* rhombohedral germanium monotelluride, Ge_i: r²SCAN+rVV10 with HSE06 band edges zero phonon line (electron capture at charge +2) 0.44 eV, relaxation energy (electron capture at charge +2) 0.17 eV, mean phonon energy (electron capture at charge +2) 11 meV, lower bound on the Huang Rhys factor (electron capture at charge +2) 14.8, classical barrier to nonradiative capture (electron capture at charge +2) 0.11 eV, emission peak if radiative (electron capture at charge +2) 0.28 eV